compound  symmetry  case  theory  result
V12Cu3Ni  I4/mmm  on the lattice of Ti12Cu3Ni  r²SCAN  avg. NN distance rNN 2.694 Å; average distance from the V site to its 12 nearest neighbors 2.787 Å
Ti₂SSe₃  Cm  -  rVV10  relative energy E_rel (reference: Pmm2 ordering) -6.011 meV per atom